Task: estimate the r2SCAN result for cubic NdB6 (space group #221) (remark: 4f levels left out).
Answer: computed energy gap 0.0 eV

Q: What does HSE06 give for tetragonal Yb2AlSbO6 (space group #87)?
A: The computed energy gap is 0.6 eV.

Q: What does HSE06 give for EuSn2P2 (space group R-3m)?
A: The computed energy gap is 0.0 eV.

Q: What does r2SCAN give for Pd5ZnIn4 (space group P4/mmm)?
A: The computed energy gap is 0.0 eV.

Q: What does HSE06 give for tetragonal Cs4Zr6BBr17 (space group #113)?
A: The computed energy gap is 1.6 eV.

Q: What does r2SCAN give for ScMg2Sn2 (space group Cmcm)?
A: The computed energy gap is 0.0 eV.

Task: estimate the r2SCAN result for orthorhombic Hf2CuZn3 (space group #69).
Answer: computed energy gap 0.0 eV

Task: estimate the r2SCAN+U result for tetragonal Ba2MnO3F (space group #129).
Answer: computed energy gap 0.0 eV

Q: What does HSE06 give for monoclinic Li5Mn3(PO4)4 (space group #6)?
A: The computed energy gap is 0.0 eV.

Q: What does HSE06 give for hexagonal LuAlCO (space group #186)?
A: The computed energy gap is 2.3 eV.

Q: What does HSE06 give for monoclinic Ba2BS6 (space group #14)?
A: The computed energy gap is 3.2 eV.

Task: estimate the HSE06 result for orthorhombic LaSn2S4 (space group #63).
Answer: computed energy gap 0.0 eV